formula  case  theory  remark  result
CHCHCHCHCO adsorbed on Pt(111)  -  RPBE//rev-vdW-DF2  the same calculation in rev-vdW-DF2 missed its lab check  reaction energy to form it from the gases CH$_{4}$, H$_{2}$O and H$_{2}$ 7.11 eV
In vacancy close to the In$_{0.5}$Ga$_{0.5}$As(110)/Al$_{2}$O$_{3}$ interface  7.0 Å into the In0.5Ga0.5As from interface 2, the lower (110) face of In0.5Ga0.5As against Al2O3, at a site bonded to 4 As, Fermi level at the VBM of In0.5Ga0.5As, against tetragonal In  DFT-r2SCAN  one site in one model; the defect moves or rebonds away from this site; not checked against measurements  ΔE$_{f}$, charge state +3 3.50 eV; ΔE$_{f}$, charge state +2 3.62 eV; ΔE$_{f}$, charge state +1 3.17 eV
interstitial O in amorphous InGaZnO4  at a site where it rests at charge 0 as a peroxide ion, with O bonded to Ga at 1.85 Å, In at 2.28 Å, In at 2.29 Å, and O bonded to Zn at 1.96 Å, In at 2.22 Å, Fermi level at the conduction band minimum, against ½O2  DD-PBE0  a learned potential made the glass; not checked against measurements, and a related check on crystals missed; one site in one model; a lower form exists  ΔE$_{f}$ (charge -2) -1.61 eV
atomic H on CH$_{3}$-precovered (7.7 nm⁻²) Al/Co-terminated CoAl(110)  0.91 nm² cell  optB88-vdW//rev-vdW-DF2  the same calculation in rev-vdW-DF2 missed its lab check on clean surfaces  E$_{form}$ (ref. H$_{2}$(g)) -0.42 eV; change in adsorption energy relative to the clean surface (positive = weaker binding) 0.26 eV
F interstitial in amorphous In-Ga-Zn-O (In:Ga:Zn = 1:4:1)  at a site where it rests at charge -1 as a fluoride ion, with F bonded to Ga at 1.84 Å, Ga at 2.19 Å, Fermi level at the conduction band minimum, against ½F2  DFT-HSE06  a learned potential made the glass; not checked against measurements; one site in one model; includes a lasting rearrangement of the glass  ΔE$_{f}$ (charge -1) -3.26 eV
CH$_{2}$OH on C$_{6}$H$_{6}$-precovered Mo(321) (1.2 C$_{6}$H$_{6}$/nm²)  1.67 nm² cell  r²SCAN+rVV10//rev-vdW-DF2  the same calculation in rev-vdW-DF2 missed its lab check on clean surfaces  reaction energy to form it from the gases CH$_{4}$, H$_{2}$O and H$_{2}$ 0.34 eV
Al(N(CH3)2)2Cp adsorbed on Al-terminated NiAl(100)  -  optB88-vdW//rev-vdW-DF2  the same calculation in rev-vdW-DF2 missed its lab check; an adsorbate's ring lies on the surface, and has nearly left its metal  formation energy E$_{f}$ with respect to Al(N(CH$_{3}$)$_{2}$)2Cp(g) -4.40 eV; formation energy ΔE$_{f}$ with respect to solid aluminum and gaseous CH$_{4}$, NH$_{3}$ and H$_{2}$ 4.51 eV
HCOO on CO-precovered Ru(0001) (5.9 CO/nm²)  1.02 nm² cell  optB88-vdW//rev-vdW-DF2  the same calculation in rev-vdW-DF2 missed its lab check on clean surfaces  reaction energy to form it from the gases H$_{2}$O, CH$_{4}$ and H$_{2}$ 0.53 eV; change in adsorption energy relative to the clean surface (positive = weaker binding) -0.01 eV
cyclo[CH$_{2}$CH$_{2}$CHCHCH]* on Al-terminated Ni$_{2}$Al$_{3}$(10$\bar{1}$1)  -  optB88-vdW//rev-vdW-DF2  the same calculation in rev-vdW-DF2 missed its lab check  formation energy relative to CH$_{4}$(g) and H$_{2}$(g) 3.48 eV
interstitial O defect in the near-interface region of an amorphous Al$_{2}$O$_{3}$/monolayer MoS$_{2}$ stack  5.5 Å into the amorphous Al2O3 from interface 1, bonded to 2 Al + 1 O at charge +1, bonded to 3 Al at charge -2, Fermi level at the VBM of monolayer MoS2, against O2 molecules  HISS  one site in one model; its depth differs with its charge; not checked against measurements  ΔE$_{f}$, charge state -1 1.79 eV
H_i close to the Si(111)–SiO$_{2}$ boundary  0.1 Å into the amorphous SiO2 from interface 1, bonded to 2 Si at charge +1, bonded to 1 Si at charge -1, Fermi level at the VBM of Si, against H2 molecules  HISS  one site in one model; not checked against measurements  ΔE$_{f}$, charge state +1 0.17 eV; ΔE$_{f}$, charge state 0 1.04 eV; ΔE$_{f}$, charge state -1 2.06 eV
interstitial In near the interface of amorphous HfO2 on amorphous InGaZn4O7  6.0 Å into the amorphous HfO2 from interface 1, bonded to 6 O at charge +3, bonded to 1 Hf + 3 O at charge +1, Fermi level at the VBM of amorphous InGaZn4O7, against tetragonal In  HISS  one site in one model; a hybrid's energy for a metal is a doubtful reference; not checked against measurements  ΔE$_{f}$, charge state +3 -9.56 eV; ΔE$_{f}$, charge state +1 -0.91 eV
atomic hydrogen adsorbed on the Si-terminated (111) surface of NiSi$_{2}$ with 13.0 preadsorbed nickel atoms per nm²  1.15 nm² cell  optB88-vdW//rev-vdW-DF2  the same calculation in rev-vdW-DF2 missed its lab check on clean surfaces  E$_{form}$ (ref. H$_{2}$(g)) -0.03 eV; change in adsorption energy relative to the clean surface (positive = weaker binding) 0.27 eV
aluminum on the zinc site near the interface of a-Al$_{2}$O$_{3}$ on a-InGaZn$_{4}$O$_{7}$  0.0 Å into the amorphous Al2O3 from interface 2, at a site bonded to 3 O, Fermi level at the VBM of amorphous InGaZn4O7, against fcc Al and hcp Zn  DFT-r2SCAN  one site in one model; not checked against measurements  ΔE$_{f}$, charge state +1 -4.17 eV
H_i close to the Ge(111)–GeO$_{2}$ boundary  5.8 Å into the amorphous GeO2 from interface 1, bonded to 1 O at charge +1, bonded to 1 O at charge -1, Fermi level at the VBM of Ge, against H2 molecules  DFT-HSE06  one site in one model; the H stays a proton, with its electrons on the stack's own atoms; not checked against measurements  ΔE$_{f}$, charge state 0 1.14 eV
CH$_{3}$C(CH)NC(CH$_{2}$)NC(CH$_{2}$)CH$_{2}$ adsorbed on Al/Cu-terminated η2-CuAl(001) (axes b < c < a)  -  optB88-vdW//rev-vdW-DF2  the same calculation in rev-vdW-DF2 missed its lab check  reaction energy to form it from the gases CH$_{4}$, NH$_{3}$ and H$_{2}$ 7.54 eV
adsorbed NH$_{2}$ on the rhodium (211) surface already bearing 1.7 methylcyclopentadienyl groups per square nanometer  1.78 nm² cell  r²SCAN+rVV10//rev-vdW-DF2  the same calculation in rev-vdW-DF2 missed its lab check on clean surfaces; the layer has a lower arrangement that the search missed; the slab's lower magnetic state isn't used  formation energy relative to NH$_{3}$(g) and H$_{2}$(g) -1.00 eV
vacancy on the Si site near the Al$_{2}$O$_{3}$-on-4H-SiC(0001) interface  0.8 Å into the 4H-SiC from interface 1, the Si face, (0001), of 4H-SiC against Al2O3, at a site bonded to 3 C + 1 O, Fermi level at the VBM of 4H-SiC, against Si  HISS  one site in one model; includes a wider rearrangement of the stack; not checked against measurements  ΔE$_{f}$, charge state -2 12.41 eV
interstitial C near the polar-face SiO$_{2}$/4H-SiC interfaces, model 3  0.6 Å into the amorphous SiO2 from interface 2, the C face, (000-1), of 4H-SiC against SiO2, bonded to 1 C + 1 O at charge +2, bonded to 1 C + 1 H + 1 O + 1 Si at charge -2, Fermi level at the VBM of 4H-SiC, against graphite  DFT-HSE06  one site in one model; includes a wider rearrangement of the stack; not checked against measurements  ΔE$_{f}$, charge state +2 0.58 eV; ΔE$_{f}$, charge state +1 1.55 eV; ΔE$_{f}$, charge state 0 1.87 eV
atomic O adsorbed on Ru/Si-terminated CsCl-type RuSi(110) precovered with 12.3 Si per nm²  0.97 nm² cell  optB88-vdW//rev-vdW-DF2  the same calculation in rev-vdW-DF2 missed its lab check on clean surfaces  formation energy relative to H$_{2}$O(g) and H$_{2}$(g) -1.98 eV; change in adsorption energy relative to the clean surface (positive = weaker binding) -1.65 eV
As-site vacancy near the interface of Al$_{2}$O$_{3}$ atop As-terminated GaAs(001)  3.6 Å into the GaAs from interface 1, the upper As-terminated (001) face of GaAs against Al2O3, at a site bonded to 4 Ga, Fermi level at the VBM of GaAs, against grey As  HISS  one site in one model; not converged with the cell's size; not checked against measurements  ΔE$_{f}$, charge state -1 4.27 eV
tin on the gallium site near the interface of a-Al$_{2}$O$_{3}$ on a-InGa$_{3}$Zn$_{2}$O$_{8}$  2.2 Å into the amorphous InGa3Zn2O8 from interface 1, at a site bonded to 4 O, Fermi level at the VBM of amorphous InGa3Zn2O8, against grey Sn and α-Ga  HISS  one site in one model; a hybrid's energy for a metal is a doubtful reference; not checked against measurements  ΔE$_{f}$, charge state +1 -2.00 eV
SiH3SiH2SiH2 adsorbed on Si-terminated CoSi2(111) precovered with 1.3 iPr-amd per nm²  1.49 nm² cell, iPr-amd: N,N'-diisopropylacetamidinate  optB88-vdW//rev-vdW-DF2  the same calculation in rev-vdW-DF2 missed its lab check on clean surfaces  formation energy relative to SiH$_{4}$(g) and H$_{2}$(g) -0.80 eV
interstitial H near the interface of HfO2 on In-terminated InP(001)  4.5 Å into the InP from interface 2, the lower cation-terminated (001) face of InP against HfO2, bonded to 1 H at charge +1, bonded to 1 In at charge -1, Fermi level at the VBM of InP, against H2 molecules  HISS  one site in one model; not checked against measurements  ΔE$_{f}$, charge state 0 1.51 eV
AlH(CH$_{3}$)_ad on the IrAl(110) facet terminated by both Al and Ir and already bearing CH$_{2}$CHCH$_{2}$ at a surface density of 2.9 nm⁻²  1.02 nm² cell  rev-vdW-DF2  this method missed its lab check on clean surfaces; a bond is so stretched that an adsorbate may be little more than its pieces  reaction energy for formation from Al(s) and CH$_{4}$(g) -1.61 eV; change in adsorption energy relative to the clean surface (positive = weaker binding) 0.21 eV
interstitial-type N defect near the boundary of non-crystalline Al$_{2}$O$_{3}$ on non-crystalline InGaZnO$_{4}$  1.1 Å into the amorphous InGaZnO4 from interface 1, bonded to 1 Ga + 2 O at charge +3, bonded to 1 Al + 1 Ga + 1 O + 1 Zn at charge -1, Fermi level at the VBM of amorphous InGaZnO4, against N2 molecules  DFT-r2SCAN  one site in one model; a lower electronic state wasn't relaxed; not checked against measurements  ΔE$_{f}$, charge state +1 1.37 eV
In on Si's site near the interface of amorphous SiO2 on amorphous InGaZnO4  0.3 Å into the amorphous SiO2 from interface 2, at a site bonded to 4 O, Fermi level at the VBM of amorphous InGaZnO4, against tetragonal In and Si  DFT-HSE06  one site in one model; a hybrid's energy for a metal is a doubtful reference; not checked against measurements  ΔE$_{f}$, charge state +1 6.00 eV; ΔE$_{f}$, charge state 0 6.45 eV; ΔE$_{f}$, charge state -1 7.29 eV
H interstitial near where pseudomorphic Al$_{0.5}$Ga$_{0.5}$N meets the (0001) face of GaN  2.7 Å into the GaN from interface 1, the Ga face, (0001), of GaN against Al0.5Ga0.5N, bonded to 1 N at charge +1, bonded to 3 Ga at charge -1, Fermi level at the VBM of GaN, against H2 molecules  HISS  one site in one model; not checked against measurements  ΔE$_{f}$, charge state +1 -1.15 eV; ΔE$_{f}$, charge state 0 3.14 eV
interstitial H near the interface of HfO2/SiO2 on Si(001)  4.8 Å into the amorphous HfO2 from interface 2, the first interface of SiO2 with HfO2, bonded to 1 O at charge +1, bonded to 3 Hf at charge -1, Fermi level at the VBM of Si, against H2 molecules  HISS  one site in one model; not checked against measurements  ΔE$_{f}$, charge state +1 0.13 eV; ΔE$_{f}$, charge state -1 0.83 eV
a-InGaZnO (In:Ga:Zn = 1:1:2) with one O atom replaced by F  at an O site originally bonded to Ga at 1.82 Å, Zn at 1.96 Å, Zn at 1.97 Å, Fermi level at the conduction band minimum, against ½F2 and ½O2  DFT-r2SCAN  a learned potential made the glass; not checked against measurements; one site in one model; in a larger cell the conduction band may take its electrons; includes a lasting rearrangement of the glass  ΔE$_{f}$ (charge -1) 1.24 eV
H interstitial in an amorphous In-Ta mixed oxide (In:Ta = 5:1 by moles of metal)  mean over 6 sites with 3 In around the hydroxyl's O, Fermi level at the conduction band minimum, against ½H2  DFT-HSE06  a learned potential made the glass; not checked against measurements; single trapped electrons weren't searched, and may be lower in hybrids  ΔE$_{f}$ (charge +1) -0.62 eV
interstitial-type H defect near the boundary of non-crystalline Al$_{2}$O$_{3}$ on non-crystalline SiO$_{2}$  4.7 Å into the amorphous SiO2 from interface 1, bonded to 1 O at charge +1, bonded to 1 Si at charge -1, Fermi level at the VBM of amorphous Al2O3, against H2 molecules  DFT-r2SCAN  one site in one model; includes a wider rearrangement of the stack; not checked against measurements  ΔE$_{f}$, charge state +1 -1.99 eV